Calculated properties

| Crystal | Space group | System | Functional | Remark | Result | observed |
|---|---|---|---|---|---|---|
| lead orthosilicate (Pb$_2$SiO$_4$) | Pnma, no. 62 | P = 5 GPa | DFT-r2SCAN | - | lattice constant a 7.215 Å; lattice constant b 5.479 Å; lattice constant c 10.01 Å; density 8.500 g/cm³; mean distance to the nearest neighbour 1.835 Å; shortest distance from O to its first shell of neighbours 1.621 Å | Pb2SiO4 (P2/m) at ambient pressure: density 7600 kg/m³ |
| hafnium oxide (HfO$_2$) | Pbcn, no. 60 | -1.5% uniaxial deformation along [001] | DFT-HSE06 | - | longest distance from Hf to its first shell of neighbours 2.156 Å; mean transverse strain 0.413 % | - |
| Ti$_5$Al$_3$ | Cmmm, no. 65 | - | TM | - | density of states within about 0.2 eV of the Fermi level 0.858 states/eV per atom | - |
| MgCu$_5$Sn | P4/mmm, no. 123 | - | PET-OMat-S (machine-learned potential) | - | elastic constant C11 91.31 GPa; elastic constant C12 93.97 GPa; elastic constant C13 71.97 GPa; elastic constant C33 135.5 GPa; elastic constant C44 27.97 GPa | - |
| C4H10Se | P1 | on the lattice of C4H10S | rVV10 | - | hole mass (harmonic mean over directions) 2.964 m_e | - |
| Mg$_3$Cd$_3$S$_4$Se$_2$ | P3m1, no. 156 | (0001) biaxial strain, ε = -1.5% | PBEsol+D3 | - | hole mass (harmonic mean over directions) 0.462 m_e | - |
| MgPb$_3$S$_2$SeTe | I4mm, no. 107 | +1.6% uniaxial deformation along [110] | DFT-r2SCAN | - | median energy of the optical transitions 3.266 eV; energy relative to the unstrained cell 1.289 meV/atom; uniaxial stress, positive in tension 0.931 GPa | - |
| Pb2SnHg2Se5 | I4mm | - | TPSS | doubtful: it includes the strain energy of another functional's geometry | energy of formation -0.35 eV/atom | - |
| bismuth tantalate (BiTaO$_4$) | P$\bar{4}$m2, no. 115 | - | mBJ | - | hole mass (harmonic mean over directions) 0.981 m_e | - |
| Y$_2$Mn$_3$NiSi$_4$ | P$\bar{4}$m2, no. 115 | - | DFT-PBEsol | - | density 5.716 g/cm³; mean distance to the nearest neighbour 2.445 Å; lattice constant a 3.872 Å; lattice constant c 9.952 Å; mean distance from the Ni site to its 4 nearest neighbours 2.272 Å | - |
| MgSc$_4$Ir$_2$ | R$\bar{3}$m, no. 166 | - | DFT-r2SCAN | - | volume 19.7 Å³/atom | - |
| VPbO$_2$ | R$\bar{3}$m, no. 166 | - | DFT-PBEsol | - | volume 14.2 Å³/atom | - |
| HfTa$_2$Co$_3$Zn$_6$ | Cmm2, no. 35 | - | DFT-HSE06 | - | calculated band gap 0.00 eV | - |
| BaSrPb$_4$O$_6$ | Amm2, no. 38 | in the BaSrSn$_4$O$_6$ lattice | TASK | - | hole mass (harmonic mean over directions) 0.669 m_e | - |
| NaBaLaBr$_6$ | P3, no. 143 | (0001) biaxial strain, ε = +1% | DFT-r2SCAN | - | volume 31.0 Å³/atom | - |
| ordered Hf$_{0.25}$Zr$_{0.75}$Se$_3$ | Cm, no. 8 | - | TASK | - | calculated smallest direct gap 1.318 eV | - |
| V$_2$CrMn$_3$ | R$\bar{3}$m, no. 166 | - | TM | doubtful: it includes the strain energy of another functional's geometry | energy of formation -0.03 eV/atom | - |
| NaBaHgBi | F$\bar{4}$3m, no. 216 | - | PET-OMAD-S (machine-learned potential) | - | longitudinal speed of sound in a polycrystal 2.383 km/s; transverse speed of sound in a polycrystal 1.264 km/s; elastic Debye temperature 132.2 K | - |
| RuPtNi$_2$Ge$_2$ | P4mm, no. 99 | - | DFT-r2SCAN | - | energy of formation -0.26 eV/atom | - |
| SnGeSi$_4$C$_4$ | Cm, no. 8 | (010) biaxial strain, ε = -3.6% | DFT-HSE06 | - | calculated band gap 0.00 eV | - |
| CdS | R3m | at 4.5 GPa | DFT-PBEsol | - | calculated band gap 1.19 eV | CdS (β) at ambient pressure: band gap 2.5 eV (single crystal) |
| C12H12Cl4AuN2 | P-1 | - | HSE06+D3(BJ) | - | density of states within about 0.4 eV of the Fermi level 0.088 states/eV per atom | - |
| Mg$_4$ZnHgAs$_4$ | P3m1, no. 156 | -4.5% uniaxial deformation along [0001] | TPSS | - | median energy of the optical transitions 2.953 eV; energy relative to the unstrained cell 12.44 meV/atom; uniaxial stress, positive in tension -3.861 GPa | - |
| C$_{26}$H$_8$Br$_2$F$_{14}$N$_2$O$_4$ | P$\bar{1}$, no. 2 | - | DFT (LDA) | doubtful | hole mass (harmonic mean over directions) 4.425 m_e | - |
| Li$_3$PdGa$_2$Al$_3$ | P$\bar{6}$2m, no. 189 | - | DFT-r2SCAN | without LO-TO splitting | top optical phonon 382 cm-1 | - |
| BaSrCa$_4$P$_2$Bi$_2$ | I4mm, no. 107 | - | PBEsol+D3(BJ) | - | volume 33.4 Å³/atom | - |
| In4PbGe3Te4 | Pm | +1.5% biaxial strain in the (001) plane | r2SCAN+rVV10 | - | calculated band gap 0.00 eV | - |
| YScSb | I4/mmm, no. 139 | - | DFT-r2SCAN | - | lowest optical phonon at the zone centre (negative if imaginary) 84.48 cm⁻¹ | - |
| BaRu$_2$Ge$_2$ | Fddd, no. 70 | P = 1.5 GPa | DFT-PBEsol | - | calculated band gap 0.00 eV | - |
| WRhNi$_2$ | P4/mmm, no. 123 | - | r2SCAN+rVV10 | - | volume 12.4 Å³/atom | - |
| Y$_5$O$_7$ | C2/m, no. 12 | +4.5% strain along [010], no Poisson relaxation | r2SCAN+SOC | - | density of states within about 0.4 eV of the Fermi level 0.168 states/eV per atom | - |
| Hf3ZrIn2C2 | P-3m1 | - | PET-OMAD-S (machine-learned potential) | - | volume 17.4 Å³/atom | - |